Computed values

With DFT-r2SCAN, we obtain for an O atom (bonded to 1 In, 1 Ga and 2 Zn; 2.87 Å from the defect) at an O vacancy (charge 0; the missing O was bonded to 1 Ga and 3 Zn; nearest metals Zn at 1.7 Å, Ga at 1.8 Å, Zn at 2.2 Å, Zn at 3.3 Å and Zn at 3.5 Å) in low-density a-InGaZnO₄ (ρ = 5.53 g/cm³) (remark: such values missed their lab check; a learned potential made the glass) a quadrupole coupling C_Q of ¹⁷O of 2.18 MHz and a field-gradient asymmetry η of 0.62.

With HSE06 on r²SCAN geometries, we obtain for an O atom (bonded to 4 In; 3.98 Å from the defect) at interstitial H (charge -1; as a hydroxyl; nearest metals In at 2.6 Å, In at 2.7 Å, In at 3.0 Å, In at 3.2 Å and In at 3.2 Å) in amorphous In2O3 (remark: such values missed their lab check; a learned potential made the glass; it may ionize in a larger cell; metals trap two of the electrons, and in HSE06 such forms are almost never as stable as charge +1; includes a lasting rearrangement of the glass; the sign means little, as η is near 1) a quadrupole coupling C_Q of ¹⁷O of 1.36 MHz.

Calculations on an O atom (bonded to 4 Ga at 1.87 to 2.15 Å) in amorphous In-Ga oxide (In:Ga = 1:5) (defect-free, quenched sample 1) with HSE06 on r²SCAN geometries (remark: such values missed their lab check; a learned potential made the glass) yield a quadrupole coupling C_Q of ¹⁷O of 3.77 MHz.

With LAK on r²SCAN geometries, we obtain for an O atom (bonded to 2 In and 2 Zn; to 3 In and 1 Zn without the defect; 2.51 Å from the defect) at interstitial H (charge -1; as H on metal; nearest metals Zn at 1.9 Å, In at 1.9 Å, In at 2.1 Å, In at 3.2 Å and In at 3.3 Å) in In-Ga-Zn oxide (amorphous, 2:2:1 metal atomic ratio) (remark: such values missed their lab check; a learned potential made the glass; usually not the lowest form at this charge) a quadrupole coupling C_Q of ¹⁷O of 3.22 MHz.

Calculations on an O atom (bonded to 2 Ga and 1 Zn at 1.79 to 2.08 Å) in amorphous gallium-zinc oxide (2:1 Ga:Zn) (pristine, quenched model 1) with DFT-r2SCAN (remark: such values missed their lab check; a learned potential made the glass; the sign means little, as η is near 1) yield a quadrupole coupling C_Q of ¹⁷O of -3.86 MHz and a field-gradient asymmetry η of 0.97.

Calculations on an O atom (bonded to 2 In and 2 Zn; 2.84 Å from the defect) at interstitial H (charge -1; as H on metal; nearest metals Zn at 1.8 Å, In at 1.9 Å, Zn at 2.0 Å, Zn at 3.0 Å and In at 3.1 Å) in amorphous indium-zinc oxide (1:1 In:Zn) with HSE06 on r²SCAN geometries (remark: such values missed their lab check; a learned potential made the glass; it may ionize in a larger cell; usually not the lowest form at this charge) yield a quadrupole coupling C_Q of ¹⁷O of 2.58 MHz.

With r²SCAN with semicore states, we obtain for an O atom (bonded to 3 In at 2.06 to 2.18 Å) (the lower in coupling of 2 such) in amorphous In-Ga-Zn oxide (In:Ga:Zn = 10:1:1) (defect-free, quenched sample 1) (remark: such values missed their lab check; a learned potential made the glass) a quadrupole coupling C_Q of ¹⁷O of -3.97 MHz.

With HSE06 on r²SCAN geometries, we obtain for an O atom (bonded to 3 In; 3.64 Å from the defect) at an O vacancy (charge +2; the missing O was bonded to 3 In and 1 Ga; nearest metals In at 2.2 Å, Ga at 2.3 Å, In at 2.3 Å, In at 2.8 Å and Ga at 3.1 Å) in amorphous In-Ga oxide (In:Ga = 3:1) (remark: such values missed their lab check; a learned potential made the glass) a quadrupole coupling C_Q of ¹⁷O of 3.30 MHz.

With DFT-r2SCAN, we obtain for an O atom (bonded to 3 In at 2.03 to 2.16 Å) in In-Ga-Zn oxide (amorphous, 2:1:1 metal atomic ratio) (pristine, quenched model 4) (remark: such values missed their lab check; a learned potential made the glass) a quadrupole coupling C_Q of ¹⁷O of 5.51 MHz and a field-gradient asymmetry η of 0.20.

Calculations on an O atom (bonded to 2 In and 1 Zn; 2.67 Å from the defect) at an O vacancy (charge +2; the missing O was bonded to 4 In; nearest metals In at 2.3 Å, In at 2.3 Å, In at 2.6 Å, In at 2.6 Å and In at 3.3 Å) in In-Ga-Zn oxide (amorphous, 4:2:3 metal atomic ratio) with LAK on r²SCAN geometries (remark: such values missed their lab check; a learned potential made the glass) yield a quadrupole coupling C_Q of ¹⁷O of 4.85 MHz.

With r²SCAN with semicore states, we obtain for an O atom (bonded to 3 In and 1 Zn at 2.02 to 2.24 Å) in In-Ga-Zn oxide (amorphous, 2:1:2 metal atomic ratio) (pristine, quenched model 2) (remark: such values missed their lab check; a learned potential made the glass) a quadrupole coupling C_Q of ¹⁷O of -2.28 MHz.

With HSE06 on r²SCAN geometries, we obtain for an O atom (bonded to 4 In; 3.35 Å from the defect) at interstitial H (charge -1; as H on metal; nearest metals In at 1.9 Å, In at 2.0 Å, In at 2.7 Å, Zn at 2.9 Å and In at 3.2 Å) in amorphous In-Ga-Zn oxide (In:Ga:Zn = 3:1:1) (remark: such values missed their lab check; a learned potential made the glass; usually not the lowest form at this charge; includes a lasting rearrangement of the glass) a quadrupole coupling C_Q of ¹⁷O of 3.05 MHz.

Calculations on an O atom (bonded to 1 Ga and 3 Zn; 3.92 Å from the defect) at interstitial H (charge +1; as a hydroxyl; nearest metals Ga at 2.4 Å, Zn at 2.4 Å, Ga at 2.6 Å, In at 2.9 Å and Ga at 3.1 Å) in amorphous In-Ga-Zn oxide (In:Ga:Zn = 1:3:6) with LAK on r²SCAN geometries (remark: such values missed their lab check; a learned potential made the glass) yield a quadrupole coupling C_Q of ¹⁷O of 2.78 MHz.

Calculations on an O atom (bonded to 1 In, 1 Ga and 1 Zn at 1.77 to 2.13 Å) in amorphous In-Ga-Zn oxide (In:Ga:Zn = 1:3:2) (defect-free, quenched sample 5) with HSE06 on r²SCAN geometries (remark: such values missed their lab check; a learned potential made the glass) yield a quadrupole coupling C_Q of ¹⁷O of 4.47 MHz.

With DFT-r2SCAN, we obtain for an O atom (bonded to 1 In, 1 Ga and 1 Zn at 1.85 to 2.16 Å) (the higher in coupling of 2 such) in In-Ga-Zn oxide (amorphous, 3:2:1 metal atomic ratio) (pristine, quenched model 1) (remark: such values missed their lab check; a learned potential made the glass) a quadrupole coupling C_Q of ¹⁷O of 5.82 MHz and a field-gradient asymmetry η of 0.53.

Calculations on an O atom (bonded to 4 In at 2.12 to 2.17 Å) in In-Ga-Zn oxide (amorphous, 5:1:3 metal atomic ratio) (pristine, quenched model 4) with LAK on r²SCAN geometries (remark: such values missed their lab check; a learned potential made the glass) yield a quadrupole coupling C_Q of ¹⁷O of -1.28 MHz.

Calculations on an O atom (bonded to 2 In and 1 Ga; to 3 In and 1 Ga without the defect; 3.95 Å from the defect) at an O vacancy holding one H (charge -1; as H on metal; the missing O was bonded to 2 In and 1 Ga; nearest metals In at 1.4 Å, In at 1.9 Å, Ga at 2.2 Å, In at 3.4 Å and In at 3.4 Å) in amorphous In-Ga oxide (In:Ga = 2:1) with DFT-r2SCAN (remark: such values missed their lab check; a learned potential made the glass; metals trap two of the electrons, and in HSE06 such forms are almost never as stable as charge +1; the sign means little, as η is near 1) yield a quadrupole coupling C_Q of ¹⁷O of -2.39 MHz and a field-gradient asymmetry η of 0.97.

Calculations on an O atom (neighbours Ga at 1.90 Å (which has 4 O), Ga at 1.93 Å (5 O), Ga at 1.94 Å (5 O), Ga at 2.31 Å (4 O); 2.61 Å from the defect) at interstitial H (charge -1; as H on metal; nearest metals Ga at 1.6 Å, Zn at 1.7 Å, Ga at 2.5 Å, Ga at 3.0 Å and In at 3.0 Å) in In-Ga-Zn oxide (amorphous, 2:3:1 metal atomic ratio) with LAK on r²SCAN geometries (remark: such values missed their lab check; a learned potential made the glass; usually not the lowest form at this charge; includes a lasting rearrangement of the glass) yield a quadrupole coupling C_Q of ¹⁷O of 3.67 MHz and a field-gradient asymmetry η of 0.53.

Calculations on an O atom (bonded to 1 In, 2 Ga and 1 Zn; 3.71 Å from the defect) at an O vacancy holding one H (charge -1; as H on metal; the missing O was bonded to 1 In, 2 Ga and 1 Zn; nearest metals Ga at 1.8 Å, In at 2.0 Å, In at 2.2 Å, Zn at 2.5 Å and In at 3.2 Å) in In-Ga-Zn oxide (amorphous, 1:2:1 metal atomic ratio) with DFT-r2SCAN (remark: such values missed their lab check; a learned potential made the glass; the structure isn't a minimum in HSE06; metals trap two of the electrons, and in HSE06 such forms are almost never as stable as charge +1) yield a quadrupole coupling C_Q of ¹⁷O of 4.23 MHz and a field-gradient asymmetry η of 0.50.

With LAK on r²SCAN geometries, we obtain for an O atom (bonded to 2 In and 1 Ga; 3.68 Å from the defect) at an O vacancy holding two H (charge +2; as one H on metal and a hydroxyl; the missing O was bonded to 1 In and 2 Ga; nearest metals In at 2.0 Å, Ga at 2.2 Å, Ga at 2.2 Å, Ga at 3.2 Å and In at 3.3 Å) in amorphous indium-gallium oxide (1:1 In:Ga) (remark: such values missed their lab check; a learned potential made the glass; the structure isn't a minimum in HSE06) a quadrupole coupling C_Q of ¹⁷O of 4.44 MHz.

With HSE06 on r²SCAN geometries, we obtain for an O atom (bonded to 1 In and 3 Zn; 3.33 Å from the defect) at interstitial H (charge +1; as a hydroxyl; nearest metals Zn at 2.4 Å, Zn at 2.4 Å, Zn at 2.5 Å, Zn at 2.9 Å and Zn at 2.9 Å) in amorphous indium-zinc oxide (1:3 In:Zn) (remark: such values missed their lab check; a learned potential made the glass) a quadrupole coupling C_Q of ¹⁷O of 2.44 MHz.

With LAK on r²SCAN geometries, we obtain for an O atom (bonded to 4 Zn; 3.90 Å from the defect) at an O vacancy (charge 0; the missing O was bonded to 1 In, 1 Ga and 2 Zn; nearest metals Ga at 1.5 Å, In at 2.0 Å, Zn at 2.1 Å, Zn at 2.8 Å and Zn at 2.9 Å) in In-Ga-Zn oxide (amorphous, 5:1:6 metal atomic ratio) (remark: such values missed their lab check; a learned potential made the glass) a quadrupole coupling C_Q of ¹⁷O of 1.94 MHz.

Calculations on an O atom (bonded to 3 Ga at 1.82 to 1.98 Å) in amorphous gallium-zinc oxide (5:1 Ga:Zn) (pristine, quenched model 1) with LAK on r²SCAN geometries (remark: such values missed their lab check; a learned potential made the glass) yield a quadrupole coupling C_Q of ¹⁷O of 4.54 MHz.

Calculations on an O atom (bonded to 4 Zn; 3.73 Å from the defect) at an O vacancy holding one H (charge -1; as H on metal; the missing O was bonded to 2 Ga and 1 Zn; nearest metals Zn at 1.6 Å, Ga at 1.8 Å, Zn at 3.0 Å, Ga at 3.2 Å and Zn at 3.3 Å) in amorphous gallium-zinc oxide (1:2 Ga:Zn) with HSE06 on r²SCAN geometries (remark: such values missed their lab check; a learned potential made the glass; metals trap two of the electrons, and in HSE06 such forms are almost never as stable as charge +1) yield a quadrupole coupling C_Q of ¹⁷O of -2.00 MHz.